Within rev-vdW-DF2, substitutional NH2 on the Se site in a freestanding 2H-WSe2 monolayer (remark: such values missed their lab check) is found to have an acceptor level (−/0) below E_c of -0.11 eV. Within r2SCAN with HSE06 band edges, the Ta interstitial (Ta_i) in ordered AlSb0.125As0.875 (space group F-43m, no. 216) (an ordered alloy) (remark: a lower state may be missing) is found to have a ZPL (h⁺ capture at q = +1) of 0.90 eV, a lattice relaxation energy for hole capture by the +1 charge state of 0.16 eV, an average vibrational quantum for hole capture by a center of charge +1 of 38 meV, a lower bound on the HR factor for hole capture at charge +1 of 4.4, a crossing-point barrier for nonradiative multiphonon hole capture by the center in charge state +1 of 0.82 eV and an emission bandwidth at room temperature for hole capture by a center of charge +1 of 0.23 eV. Within ωB97X-D3(BJ), the gas-phase complex formed between WOCl4 and HCOOH prior to the addition step that gives W(HCOO)(OH)Cl4 (singlet) is found to have a S − S(separated reactants) at 298 K and 1 bar of -155.7 J/(mol K) and a net charge of the first reactant fragment from Hirshfeld population analysis of -0.14 e. A Zn atom (bonded to 5 O at 1.96 to 2.32 Å) in amorphous oxide of In and Zn in the atomic ratio 2:1 (defect-free, quenched sample 5) was studied in DFT (r2SCAN) (remark: such values missed their lab check; a learned potential made the glass), where its ⁶⁷Zn NMR quadrupolar coupling parameter C_Q equals 24.1 MHz and its electric field gradient asymmetry parameter equals 0.13. Within optB88-vdW//rev-vdW-DF2, the surface reaction SiH3CH3(ads) → SiH2CH3(ads) + H(ads) on Co/Si-terminated CoSi(100) initially covered with CH2CHCH2 at 3.4 per nm² (1.17 nm² cell) (remark: the same calculation in rev-vdW-DF2 missed its lab check on clean surfaces' barriers; the barrier may be too high, as the path starts above the reactants' lowest state; the layer rearranges into a higher form than its reference, and a lower one may exist) is found to have an energy of the activated complex relative to the reactant in the gas phase of -0.24 eV and a ΔE_TS relative to the clean surface (gas-phase reference for both) of 0.64 eV. Within LAK on r2SCAN geometries, cubic SiC (3C, F-43m) with 3.12% of the silicon atoms replaced by selenium (1.5×10²¹ cm⁻³) (periodic array of neutral dopants, at the undoped r2SCAN lattice, site symmetry -43m, no spin-orbit coupling) (remark: not checked against measurements; another form is close in energy, and other methods may prefer it) is found to have an unfolded spectral weight at the Fermi wave vector k_F of 57 %, a relative Se weight in the band's Fermi-surface states of 18 % and a fraction of the band on the replaced host atom prior to doping, at the Fermi surface of 2.3 %. Within r2SCAN-D4//ωB97X-D3(BJ), the reactant complex of the gas-phase protolysis Nb((CH3)3CN)(N(CH3)2)3 + CH3OH → Nb((CH3)3CN)(N(CH3)2)2(CH3O) + HN(CH3)2 (singlet) (remark: not checked against measurements) is found to have a ΔH(298 K) relative to separated reactants of -30.4 kJ/mol. a regular Zn-O bond near the interface of amorphous Al2O3 on ZnO(11-20) (0.1 Å into the ZnO from interface 1, total charge 0, reaction: Zn-O + H2 → Zn-H + H-O) was studied in RPBE (remark: one path at one site in one model; not checked against measurements), where its E_TS relative to neutral site + H2(g) equals 2.89 eV and its E_FS − E(site⁰) − E(H2, gas) equals 2.45 eV. a near-interfacial O vacancy in the Al2O3/In0.5Ga0.5As(001) heterostructure (As-terminated substrate) (5.2 Å into the amorphous Al2O3 from interface 1, the upper As-terminated (001) face of In0.5Ga0.5As against Al2O3, at a site bonded to 3 Al) was studied in DFT (r2SCAN) (remark: one site in one model; shallow levels aren't counted; a lower structure may be missing), where its stable charge from the valence band maximum to the conduction band minimum of In0.5Ga0.5As equals 2 e. Within rev-vdW-DF2, the reaction Ir(hfac)(CO)2(g) + 5/3 O3(g) → Ir(s) + 5/2 CF2O(g) + 2 CO2(g) + 5/2 CO(g) + HF(g) (hfac: hexafluoroacetylacetonate) (remark: this method missed its lab check, putting depositions too far uphill) is found to have an electronic energy change of the reaction, ΔE of -10.73 eV, a reaction free energy at 200 °C with each gas at 1 bar of -14.90 eV, a reaction free energy at 300 °C with each gas at 1 bar of -15.71 eV and a reaction free energy at 400 °C with each gas at 1 bar of -16.52 eV. An O atom (bonded to 2 Ga and 1 Zn; 2.92 Å from the defect) at an O vacancy (charge +2; the missing O was bonded to 1 In, 1 Ga and 2 Zn; nearest metals Zn at 2.2 Å, Zn at 2.4 Å, Ga at 2.5 Å, In at 2.6 Å and Ga at 3.5 Å) in amorphous InGaZnO4 was studied in HSE06 on r2SCAN geometries (remark: such values missed their lab check; a learned potential made the glass), where its ¹⁷O QCC (C_Q) equals 5.93 MHz. Within rev-vdW-DF2, the reaction Ni(dmap)2* → Ni(CH3N(CH3)CH2C(CH3)O)(dmap)* + H* on Al-terminated NiAl(100) (dmap: 1-dimethylamino-2-propoxide) (remark: the barrier may be too low, as DFT didn't follow the whole path) is found to have a transition-state C–H bond length for the bond being broken of 1.96 Å, a magnitude of the imaginary frequency at the transition state in the rigid-slab approximation of 531 cm⁻¹, a net atomic Bader charges summed over the adsorbate in the transition state of -3.38 e and a zero-point energy correction to the forward activation energy of -0.23 eV. Within PBEsol on r2SCAN+rVV10 geometries, a slab model of the monoclinic ZrO2 (-111) surface (P21/c, free-standing, 6 cation layers) (with 2 H2O taken up on each face, doped with 1 Ti for Zr per 44 Å² cell, dopants in the outermost cation layer) (remark: not checked against measurements; sensitive to the arrangement of H) is found to have a change in the vacuum level difference across the slab relative to the undoped slab (surface closer to the dopants minus surface farther away) of -0.26 eV. Within r2SCAN ΔSCF, a W atom (bonded to 1 O at 1.99 Å and 10 W at 2.64 to 3.28 Å; 2.3 Å from the defect's centre; in the electrode's outer plane) at an O vacancy (1.8 Å into the monoclinic HfO2(010) from the electrode's outer plane) in a stack of monoclinic HfO2(010) between W(110) electrodes with 5.6 more O per nm² (remark: atoms' shifts narrowly missed their lab check; one small model of the interface) is found to have a W 4f7/2 core-electron binding energy (CEBE) from the Fermi level, with one-line calibration to experiment of 31.33 eV and a W 4f BE shift vs. the mean BE inside the defect-free electrode of 0.23 eV. a cluster of 4 silver atoms on hydroxylated monoclinic HfO2(-111) with 2.3 terminal OH per nm² and 2.3 bridging OH per nm² (lowest form found, unreacted with the surface) was studied in DFT-PBEsol (remark: the same calculation in r2SCAN+rVV10 missed its lab check), where its energy released per atom when isolated adatoms aggregate into the cluster (positive if exothermic) equals 1.18 eV, its dissociation energy for loss of one atom as an isolated adatom equals 1.84 eV, its E_form per atom (vs. bulk metal) equals 1.26 eV, its energy released per atom on forming the adsorbed cluster from free gas-phase atoms (positive if exothermic) equals 1.83 eV and its splitting energy into 2-atom + 2-atom adsorbed clusters equals 0.69 eV. the H-transfer step from adsorbed CH2N to the Pt(111) surface, CH2N* → HCN* + H* was studied in harmonic transition-state theory on RPBE//rev-vdW-DF2, where its log10 k_fwd (s⁻¹) at 200 °C equals 3.0, its log10 k_fwd (s⁻¹) at 300 °C equals 4.8, its log10 k_fwd (s⁻¹) at 400 °C equals 6.1 and its log₁₀(k_−1/s⁻¹), reverse step, per site with θ = 1 for each reacting adsorbate, T = 300 °C equals 2.7. The C interstitial (C_i) in Re (rhenium) (space group P6_3/mmc, no. 194) (under 1 bar each of CH4 and H2, if no compound forms) was studied in RPBE on rescaled r2SCAN geometries (remark: the same calculation in r2SCAN missed its lab check on heats of solution; beyond the dilute limit, so only a formal value), where its log10 of the equilibrium concentration of dissolved C in atoms per host atom at 800 °C equals -0.7. The etch step (*C)3Si• + SF6(g) → (*C)3SiF + SF5(g) (the dangling bond taking F from SF6) on 4H-SiC(0001) slab whose top-layer Si atoms are each capped with a single H (0.98 nm² cell) was studied in RPBE//r2SCAN+rVV10 (remark: r2SCAN+rVV10 missed its lab check on barriers; on the hexagonally stacked one of this polytype's two terraces; semilocal DFT tends to lower or remove radicals' barriers), where its forward barrier from the adsorbed state equals 0.16 eV, its transition-state energy relative to the separated reactants equals 0.15 eV, its reverse barrier from the adsorbed products equals 2.57 eV and its overall energy barrier (largest increase from any state to a subsequent one, including desorption) equals 0.16 eV. Within DFT (r2SCAN), a complex of N replacing O and a vacancy on the La sublattice (N_O–V_La) in hexagonal lanthanum oxide (charge +4, at a 4-fold site of O, C1 symmetry, local vibrational mode: the 3rd highest of 6, mostly of atoms other than the defect's N) (remark: its lab check passed, but had no case like this) is found to have a harmonic wavenumber shift Δν for ¹⁵N-for-¹⁴N substitution at the defect's nitrogen atom of -1.1 cm⁻¹. wurtzite GaN with Mg on 12.5% of the cation sites and W on 4.17% of the cation sites (stress-free, one quasi-random Ga40Mg6W2N48 cell) was studied in r2SCAN+rVV10, where its cell volume normalised by the number of cation sites equals 23.23 Å3, its ratio of lattice constants c/a equals 1.615 and its mean wurtzite u value equals 0.3790. Within RPBE//rev-vdW-DF2, the decomposition of SiHCl3* into SiCl3* and H* over Ni/Si-terminated NiSi(010) (lattice constants ordered b < a < c) (remark: the top lies below the separated reactants or products) is found to have an energy of the activated complex relative to the reactant in the gas phase of 0.12 eV. Within harmonic transition-state theory on RPBE//rev-vdW-DF2, SiI3N(CH3)2(ads) → N(CH3)2(ads) + SiI3(ads) on Mo5Si3(110) with Si termination (remark: the path may rise further; only an estimate, as no saddle converged) is found to have a log₁₀(k_−1/s⁻¹), reverse step, per site with θ = 1 for each reacting adsorbate, T = 300 °C of 5.7 and a log10 of the reaction probability per incident gas molecule at 300 °C of -10.2. An O atom (bonded to 4 Zn at 1.95 to 2.00 Å) in amorphous oxide of Ga and Zn in the atomic ratio 1:2 (defect-free, quenched sample 5) was studied in DFT (r2SCAN) (remark: such values missed their lab check; a learned potential made the glass), where its ¹⁷O QCC (C_Q) equals -1.28 MHz and its electric field gradient asymmetry parameter equals 0.85. A complex of Ga replacing Al and Zr replacing Al (Ga_Al–Zr_Al) in w-aluminum nitride (charge +1, atom: N with 2 Al at 1.90 Å, 1 Ga at 1.97 Å and 1 Zr at 2.06 Å, 2.0 Å from the defect) was studied in DFT (r2SCAN), where its ground-state q_Bader(N) equals -2.03 e and its Bader charge difference Δq of N (defective minus pristine crystal) equals 0.38 e. Rh replacing Ge (Rh_Ge) in tetragonal germanium dioxide (charge 0, spin 1/2, about D2h symmetry, nucleus: O with 3 Ge at 1.88 to 1.91 Å, 3.93 Å from the atom with the most spin, mean of 8 alike) was studied in r2SCAN on HSE06 geometries, where its nuclear quadrupole coupling constant of ¹⁷O equals 7.81 MHz and its atomic spin population (Voronoi partitioning) equals 0.003 electrons. Within hybrid DFT (HSE06), a complex of Al replacing Ga and Mg replacing Ga (Al_Ga–Mg_Ga) in hexagonal gallium nitride (charge 0, spin 1/2, about C1 symmetry, nucleus: Mg with 4 N at 2.04 to 2.05 Å, part of the defect, 2.05 Å from the atom with the most spin) (remark: may not be the lowest state of this charge; not fully relaxed; the cell is far too small for this state) is found to have a C_Q(²⁵Mg) of -1.17 MHz, an asymmetry parameter η of 0.84, an atomic spin population (Voronoi partitioning) of 0.000 electrons, a s-projected spin magnetization within the atom's PAW sphere of -0.001 electrons and a d-orbital spin population in the atom's PAW sphere of 0.001 electrons. an Pt atom inserted into amorphous Ta39Al14N47 (relaxed from the largest voids, mean over sites) was studied in PBEsol on r2SCAN geometries (remark: the same calculation in r2SCAN missed its lab check; a learned potential made the glass; other atoms move most in some hops; single hops understate the barrier to diffusion), where its single-hop diffusion barrier, easiest hop equals 2.36 eV. Within r2SCAN+rVV10, a C atom (in C2H6OSSb; bonded to 3 H and C) of the adsorbed product of the step O-Sb(OEt)2* + H2S → O-Sb(OEt)(SH)* + EtOH (earlier: Sb(OEt)3 binds at O-H and loses OEt as EtOH) on silanol-terminated SiO2 (α-cristobalite, (101) face) with 4.9 single ≡Si–OH sites per nm² (coverage 0.61 per nm²) (remark: the product may have lower forms) is found to have a r(C-H) of 1.09 Å, a length of the C–C bond of 1.51 Å and a height above the topmost non-hydrogen atom of the adsorbate-free surface of 1.5 Å. Interstitial P in orthorhombic YF3 (space group Pnma) was studied in DD-RSH-CAM (remark: a lower state may be missing; an unsure finite-size correction; the host's gap may be too wide; this method missed its lab check), where its transition level (3+/5+) above E_v equals 6.53 eV and its transition level (3+/5+) below E_c equals 6.99 eV. An O atom (bonded to 2 In and 2 Zn; 2.90 Å from the defect) at interstitial H (charge +1; as a hydroxyl; nearest metals In at 2.5 Å, Zn at 2.6 Å, In at 2.6 Å, Zn at 2.7 Å and Zn at 2.8 Å) in amorphous phase of In-Ga-Zn-O with 2:1:3 cation stoichiometry was studied in DFT (r2SCAN) (remark: not checked against measurements; a learned potential made the glass; without the cell's charged background, about 0.2 eV higher per unit of positive charge; with the core hole its sign may differ), where its O 1s binding energy shift without final-state effects, relative to the O average in the defect-free film equals 0.32 eV and its initial-state O 1s core-level binding energy shift relative to the same atom in the defect-free structure equals 0.05 eV. Within TASK, interstitial O near the interface of Al2O3 on Ga-terminated GaAs(001) (2.4 Å into the GaAs from interface 2, the lower cation-terminated (001) face of GaAs against Al2O3, bonded to 1 As + 1 Ga at charge 0, bonded to 4 Ga at charge -2) (remark: one site in one model; a metastable level in HSE06; its depth differs with its charge; the same calculation in HSE06 missed its lab check) is found to have an ε(-1/-2) − E_VBM, GaAs of 0.06 eV. the reaction RuCl2(CO)3* → RuCl(CO)3* + Cl* on Ru(0001) precovered with 3.9 CH3 per nm² (1.02 nm² cell) was studied in r2SCAN+rVV10//rev-vdW-DF2 (remark: the same calculation in rev-vdW-DF2 missed its lab check on clean surfaces' barriers; it may split as it lands), where its reaction barrier measured from the adsorbed reactant equals 0.11 eV.